low quartz (SiO2), Sn–Ga defect pair (Sn_Si–Ga_Si), lowest-energy configuration for each charge state by HSE06 (remark: the pair may not be bound; not checked against measurements) -> relaxation volume (charge -1, Fermi level at the valence band top) 22.3 Å³, relaxation volume (charge -1, Fermi level at the conduction band bottom) 5.5 Å³, slope of the formation energy with tensile biaxial strain in the (001) plane (charge -1, Fermi level at the valence band top) -98 meV/%, slope of the formation energy with tensile strain under uniaxial stress along [100] (charge -1, Fermi level at the valence band top, minimum over orientations) -73 meV/%, slope of the formation energy with tensile strain under uniaxial stress along [100] (charge -1, Fermi level at the valence band top, maximum over orientations) -23 meV/%
SiGe (space group F-43m) doped with 3.7×10²⁰ cm⁻³ Se occupying 1.56% of the Si sublattice, ordered alloy, neutral dopants in a periodic supercell, undoped r2SCAN lattice parameters, -43m site symmetry, without SOC by r²SCAN (remark: not checked against measurements) -> computed band gap of the undoped host 0.774 eV
a-InGaZnO (In:Ga:Zn = 1:1:4), Zn atom (bonded to 4 O at 1.91 to 2.08 Å), sample 6, generated by quenching, no defect introduced by LAK on r²SCAN geometries (remark: such values missed their lab check; a learned potential made the glass) -> quadrupole coupling C_Q of ⁶⁷Zn 22.8 MHz
amorphous Si3N4 with surface densities of 4.3 F per nm² and 4.3 NH per nm², C atom (bonded to 3 H and Al; one of 3 alike) of intact adsorbed AlMe3, θ = 0.86 nm⁻² by r²SCAN on r²SCAN+rVV10 geometries (remark: one small patch, and a learned potential made the glass; the surface is metastable, as it has a lower form) -> Bader charge of C (ground state) -0.59 e, Bader charge of C (with the core hole, counting its charge) -1.32 e, adsorbate's gain of Bader electrons with the core hole (which overstates the charge transfer) 0.07, range of the initial-state C 1s shifts over the like atoms (highest less lowest) 0.41 eV